With MACE-MPA-0 (machine-learned potential), we obtain for HfTa3O8 in P2/c, monoclinic a formation energy per atom of -2.81 eV atom⁻¹. With DFT (LDA), we obtain for Pb3AsClBr2 in P4/mmm, tetragonal (remark: doubtful: it includes the strain energy of another functional's geometry) a formation energy per atom of -0.69 eV atom⁻¹.